Computed values

Within a mean-field microkinetic model on RPBE//rev-vdW-DF2 (worse than guessing on published processes), thermal ALD of Ir on Ir(111) from Ir(CH2CHCHCH2)Cp, then CH3CH2I, then H2 (doses: 10 Pa for 2 s then 100 Pa for 10 s then 100 Pa for 10 s, with 5 s purges) (remark: this model missed its lab check; the model has no sink for the precursor's carbon, so any that stays limits growth; no growth of Ir; that may be false, as this functional puts deposition too far uphill) is found to have a net Ir growth per cycle (100 °C) of 0.00 atoms/nm². Within a mean-field microkinetic model on RPBE//rev-vdW-DF2 (worse than guessing on published processes), thermal ALD of IrSi on Si-terminated IrSi(011) (axes b < a < c) from IrCp(CO)2, then SiH4, then H2 (doses: 10 Pa for 2 s then 100 Pa for 10 s then 100 Pa for 10 s, with 5 s purges) (remark: this model missed its lab check; growth from the precursor alone may be false; the precursor already loosens a ligand as it lands; the model has no sink for the precursor's carbon, so any that stays limits growth; no growth of IrSi; that may be false, as this functional puts deposition too far uphill) is found to have a net Ir growth per cycle (200 °C) of 0.00 atoms/nm², a net Si growth per cycle (200 °C) of 0.00 atoms/nm², a net Ir growth per cycle (300 °C) of 0.00 atoms/nm² and a net Si growth per cycle (300 °C) of 0.00 atoms/nm².